First-principles data

According to r2SCAN, SrCu6Sb2 (P4/mmm) has a density of states at the Fermi level of 0.32 per eV per atom.
At the r2SCAN level, V$_{8}$CN$_{2}$ (C2/m, #12) shows a density of states at the Fermi level of 0.61 per eV per atom.
At the r2SCAN level, Y$_{3}$ScPd$_{12}$ (P4/mmm, #123) shows a density of states at the Fermi level of 0.40 per eV per atom.
According to r2SCAN, Ag5Si2S7 (Cc) has a density of states at the Fermi level of 0.71 per eV per atom.